DFT results

- cubic O₃Y₂ (space group No. 206), Liᵢ⁰, simulation box of 40 atoms: WC net spin moment of the cell 0.926 μB, largest spin moment on one atom 0.074 μB
- AlGa₃In₂N₆ (space group No. 156), Zn_In (site 2 of 2), 1 of 8 replaced: r2SCAN+rVV10 (remark: doubtful) net spin moment of the cell 0.247 μB, largest spin moment on one atom 0.030 μB
- ordered Hf₀.₂₅Ti₀.₇₅O₂ (space group No. 21), V_O⁰ (site 1 of 3), simulation box of 36 atoms: PBEsol (remark: doubtful: the moment doesn't fit the electron count, so bands are partly filled on this k-mesh) net spin moment of the cell 0.505 μB, largest spin moment on one atom 0.102 μB
- H4MnO2Cl2 (space group C2/m), S substituting for Cl, 1 in 8: PBEsol (remark: not the ground state; doubtful: the cell isn't fully relaxed) net spin moment of the cell 19 μB, largest spin moment on one atom 4.446 μB
- MnO (space group No. 166), Oᵢ⁰, simulation box of 28 atoms: PBEsol net spin moment of the cell 2 μB, largest spin moment on one atom 4.290 μB
- InGa3Se3S (space group P3m1), As substituting for Se (site 1 of 3), 1 in 12: vdW-DF-cx (remark: doubtful: the moment doesn't fit the electron count, so bands are partly filled on this k-mesh) net spin moment of the cell 0.555 μB, largest spin moment on one atom 0.110 μB
- Al₄As₂PSb (space group No. 156), V_As⁰ (site 1 of 2), simulation box of 32 atoms: PBE (remark: doubtful) net spin moment of the cell 0.332 μB, largest spin moment on one atom 0.017 μB
- InLiO (space group No. 123), Co_Li, with 25% cobalt: r2SCAN net spin moment of the cell 1.219 μB, largest spin moment on one atom 1.269 μB